Calculated properties

| Formula | Symmetry | System | Functional | Remark | Result |
|---|---|---|---|---|---|
| Sc₈Sn₃GeSe₄ | R3̄m, No. 166 | - | r2SCAN-L | doubtful: it includes the strain energy of another functional's geometry | ΔH_mix relative to Sc₂GeSe (R3̄m) and Sc₂SnSe (R3̄m) -11.96 meV atom⁻¹ |
| TaMo₃Rh₂Co₂ | Fmm2, No. 42 | - | PET-OMat-S (machine-learned potential) | - | bulk modulus K 239 GPa |
| Ta2Pd4AgHg2 | C2/m | - | r²SCAN | doubtful: it includes the strain energy of another functional's geometry | ΔH_mix relative to Ta₂Pd₄Hg₃ (C2/m) and Ta₂Pd₄Ag₃ (C2/m) 3.235 meV atom⁻¹ |
| Pt₂Cu(001) slab | Pnma, No. 62 | 12.2 Å film | r²SCAN | - | surface energy σ 1.81 J/m^2 |